Simulation summary

r2SCAN+rVV10 gives SiMe3F adsorbed on bare Ge(100), with buckled dimers (p(2×2)) (coverage 0.78 per nm², intact) a net Bader charge of the adsorbate of -0.04 e and a vacuum level shift upon adsorption of -0.63 eV.
r2SCAN+rVV10 gives a surface Al atom (bonded to 6 Ni and 4 Al, and to O of the adsorbate; 0.1 Å above the adsorbate-free surface's top heavy atom; one of 2 alike) beside adsorbed atomic O on bare NiAl(110) (coverage 1.08 per nm²) a distance from Al to its nearest bonded Ni neighbour of 2.45 Å, a distance from Al to its farthest bonded Ni neighbor of 2.64 Å, a shortest Al-Al bond distance of 2.85 Å, a maximum Al–Al bond length of 2.98 Å and a r(Al_surf–O_ads) of 1.80 Å.
HSE06 + Boltzmann transport with a constant mean free path predicts that Pd5TlSe (#123) (at the r2SCAN equilibrium geometry) (remark: the same calculation in r2SCAN missed its lab check) has an ordinary Hall coefficient for B ∥ a and ω_cτ ≪ 1 at 295 K (R_H < 0 for electrons) of -7.14 ×10⁻¹⁰ m³/C, a 295 K low-field ordinary Hall coefficient (B along c, electrons negative, holes positive) of -0.637 ×10⁻¹⁰ m³/C and an orientation-averaged normal Hall coefficient at 295 K (low field, negative for n-type conduction) of -4.97 ×10⁻¹⁰ m³/C.
DFT-r2SCAN gives a Si monovacancy near the interface between HfO2 and Si(001) (in Si, d = 1.7 Å from interface 1 (top Si(001) face/HfO2), site CN = 4 (Si)) (remark: one site in one model; one charge is only metastable; the carrier is trapped on other atoms nearby; not converged with the cell's size; the same calculation in HSE06 missed its lab check) an E(-1/-2) − E_V, with E_V of Si of 0.85 eV.
r2SCAN+rVV10 gives wurtzite-type BeO with magnesium substituted on 50% of the cation sites (cell and ions relaxed to zero stress, single Be24Mg24O48 SQS cell) (remark: not checked against measurements) a v_L along c at constant D of 9.12 km/s.
DFT-r2SCAN predicts that an O atom (bonded to 2 In and 1 Ga at 1.90 to 2.09 Å) in In-Ga-Zn oxide (amorphous, 4:1:1 metal atomic ratio) (melt-quench model no. 3, without defects) (remark: such values missed their lab check; a learned potential made the glass) has a C_Q (e²qQ/h) of ¹⁷O of 4.75 MHz and an electric field gradient asymmetry parameter of 0.55.
B3LYP-D4/C-PCM gives the first intermediate formed when H2F3⁻ cleaves the Si-N bond of Si(NH2)2F-NHSiH3 (a silicon nitride model cluster) in water (3 further explicit waters, etchant at 1 mol/L, associative path; at this point: adduct) a length of the Si–N bond to the leaving group of 1.723 Å.
r2SCAN+rVV10 gives the reaction Si-N + HF → Si-F + H-N of one molecule with one Si-N bond in amorphous SiN:H containing 20 at.% hydrogen (modeled as Si44N62H26) (at one 1.76 Å bond picked as typical, with the attacked Si bonded to 4 N, and the leaving N to 1 H and 2 Si at angles of 103° and 121° to the bond, before the molecule comes) (remark: the glass is a bond-switching model) a net Bader charge of the silicon atom under attack of 3.08 e and a partial charge (Bader) on the leaving N of -1.95 e.
PBEsol ΔSCF on r2SCAN+rVV10 geometries gives an O atom (bonded to 3 Ru of the surface; one of 2 alike) of reacted O2 (split into 2 × O (on Ru)) on Ru(0001) slab with an ordered (2×2) overlayer of O adatoms in threefold hcp positions (¼ monolayer) (0.99 nm⁻² coverage) (remark: not checked against measurements; other products may be lower) an O 1s binding energy shift relative to O bonded to 2 H in gas-phase H2O, with the work function of the adsorbate-free surface added of -4.35 eV.
DFT-r2SCAN gives a Zn atom (bonded to 5 O; to 4 O without the defect; 3.81 Å from the defect) at an O vacancy (charge +2; the missing O was bonded to 1 In and 3 Zn; nearest metals In at 2.3 Å, Zn at 2.4 Å, Zn at 2.5 Å, Zn at 2.7 Å and Zn at 3.3 Å) in amorphous In-Zn oxide (In:Zn = 1:2) (remark: such values missed their lab check; a learned potential made the glass) a ⁶⁷Zn quadrupole coupling C_Q (eQV_zz/h) of -9.7 MHz and an electric field gradient asymmetry parameter of 0.89.
DFT-r2SCAN predicts that the 11 O atoms (those within 4 Å of the defect) at an O vacancy (charge +2; the missing O was bonded to 2 In, 1 Ga and 1 Zn; nearest metals In at 2.1 Å, Zn at 2.4 Å, Ga at 2.4 Å, In at 2.7 Å and In at 3.5 Å) in In-Ga-Zn oxide (amorphous, 2:1:1 metal atomic ratio) (remark: not checked against measurements; a learned potential made the glass; the structure isn't a minimum in HSE06; without the cell's charged background, about 0.2 eV higher per unit of positive charge) has a site-averaged initial-state O 1s CLBE shift relative to the same sites without the defect of 0.26 eV.
scalar-relativistic MP2 gives an isolated system of one neutral aluminum atom and one neutral silicon atom (lowest electronic state found, relative to the separated-atom limit) (remark: not checked against measurements) an energy relative to the separated atoms at R = 1.5 Å of 7.299 eV, an energy relative to the separated atoms at R = 1.6 Å of 4.185 eV, an energy relative to the separated atoms at R = 1.8 Å of 0.460 eV, an energy relative to the separated atoms at R = 2 Å of -1.436 eV and an energy relative to the separated atoms at R = 2.2 Å of -2.306 eV.
HSE06-D3(BJ)//r2SCAN+rVV10 predicts that the etch step (*Si)2(*SiF)Si• + CH2F2(g) → (*Si)2(*SiF)SiF + CH2F(g) (the dangling bond taking F from CH2F2) on Si(100)-(2×1), with one F on each dimer atom (1.18 nm² cell) (remark: its k-points omit Γ, so the gap may be too wide) has a calculated initial thin-slab band gap including surface states of 1.44 eV, a vacuum-referenced highest occupied eigenvalue of the slab prior to the step of -6.73 eV, a slab LUMO energy vs. vacuum before the reaction step of -5.29 eV, a calculated post-step slab gap (thin slab, incl. surface states, free of gaseous products) of 1.88 eV, a highest occupied energy level of the slab relative to vacuum after the reaction step and removal of any gaseous product of -7.14 eV and a slab LUMO energy vs. vacuum after reaction, with any gas-phase product removed of -5.25 eV.
detailed balance with unit sticking on r2SCAN+rVV10//rev-vdW-DF2 predicts that MoOCl4/Mo3Si(110) (Si-terminated) (remark: the same calculation in rev-vdW-DF2 missed its lab check on binding energies) has a log10 k_des(200 °C) in s⁻¹ of -20.2, a log10 k_des(300 °C) in s⁻¹ of -13.5 and a log10 k_des(400 °C) in s⁻¹ of -8.9.
PBEsol on HSE06 geometries predicts that the mean line of the regular Si atoms inside the Si in a stack of Al2O3 film on the Si(001) substrate (remark: one small model of the interface; the frozen core made Si's shifts 12% too large in test molecules) has a standard deviation of per-atom Si 2p shifts in the initial-state approximation of 0.08 eV.
LAK with a full core hole on r2SCAN geometries predicts that an O atom (neighbours Ga at 1.86 Å (which has 4 O), Zn at 2.07 Å (4 O), Zn at 2.09 Å (4 O), In at 2.19 Å (5 O); 2.15 Å from the defect) at an O vacancy (charge 0; the missing O was bonded to 1 In, 1 Ga and 1 Zn; nearest metals In at 1.9 Å, Zn at 2.0 Å, Ga at 2.0 Å, Zn at 3.2 Å and Zn at 3.3 Å) in In-Ga-Zn oxide (amorphous, 1:1:4 metal atomic ratio) (spectrum broadened by 1 eV, photon energies calibrated using the experimental ZnO peak) (remark: such values missed their lab check; a learned potential made the glass; it may ionize in a larger cell) has an oxygen K-edge photoabsorption onset (defined by σ reaching 0.25 Mb) of 531.66 eV, a normalized first moment of the O K-edge XAS spectrum over 528–548 eV of 538.72 eV, an O K-edge XAS peak position (1st of 3 peaks) of 533.5 eV, an energy of the 2nd of 3 maxima in the oxygen K-edge X-ray absorption spectrum of 538.2 eV and a photon energy at the 3rd of 3 O K-edge absorption maxima of 542.4 eV.